Simulation summary

DFT-r2SCAN gives Ta2SiGe [Imm2] an average DOS within approximately ±0.4 eV of the Fermi level of 0.386 states/eV per atom.
DFT (LDA) predicts that Ge$_2$CO$_2$ [I$\bar{4}$m2] has a calculated lowest direct bandgap of 1.267 eV.
DFT-PBE gives neutral antisite tin on the germanium sublattice (site 1 of 2) in HfSnGe$_2$O$_8$ [I$\bar{4}$] (24-atom cell, from the pure elements) a defect formation enthalpy ΔH$_f$ of 0.6 eV.
DFT-PBEsol predicts that Ge substituting for In in CsRbLiInCl6 [F-43m] (1 in 4) has a cell length a of 10.13 Å, an average distance from the impurity site to the 6 nearest atoms of 2.458 Å and a relative change in mean atomic volume of -0.794 %.
DFT (LDA) predicts that Fe substituting for Nb in NbWS3Se [P3m1] (1 in 4) (remark: doubtful) has an average DOS within approximately ±0.4 eV of the Fermi level of 0.172 states/eV per atom.
SCAN gives an iodine-on-tellurium substitution in a sheet of HfSeTe (8.33% I) (remark: doubtful) a vacuum work function of 4.7 eV.
PBE+D3(BJ) predicts that Sb$_4$S$_3$Te$_3$ [C2/m] has a cell length a of 19.28 Å, a b of 4.080 Å, a length of lattice vector c of 7.057 Å, a volumetric mass density of 5.812 g cm⁻³, a mean NN distance of 2.796 Å and a β (conventional cell) of 96.16 °.
SevenNet-0 (machine-learned potential) predicts that O substituting for N (next to 3 Si) in Ge3Si3N8 [R3] (1 in 16) has a substitution energy of -1.5 eV.
DFT (LDA) predicts that a (0 1 0)-oriented surface of Ni$_2$GeSi [Pmc2$_1$] (11.5 Å film) has an average DOS within approximately ±0.2 eV of the Fermi level of 0.515 states/eV per atom.
DFT-PBE gives a (11$\bar{2}$0)-oriented surface of GeMg$_2$Se$_3$ [P$\bar{3}$m1] (7.9 Å film) an ionization potential (IP) of 4.9 eV.
DFT-HSE06 predicts that Sn substituting for Ga (site 3 of 5) in Ga5AlP6 [P3m1] (20% Sn) (remark: doubtful) has a calculated widest band gap in the vicinity of the Fermi level of 0.470 eV and a total spin moment per cell of 1 μB.
DFT-r2SCAN gives a (0 0 1)-oriented surface of bcc elemental chromium (7.0 Å film) (remark: doubtful) an average DOS within approximately ±0.2 eV of the Fermi level of 0.470 states/eV per atom, a degree of spin polarisation around E$_F$ of 44.00 % and a highest spin magnetic moment among all atomic sites of 3.059 μB.